{"formula": "SiH2 adsorbed on the Ru (0001) facet", "xc": "rev-vdW-DF2", "shortest Si-Ru distance (adsorbate Si, surface Ru) [Å]": 2.38, "shortest H-Ru distance (adsorbate H, surface Ru) [Å]": 1.69, "longest Si–H bond in the adsorbed species [Å]": 1.88}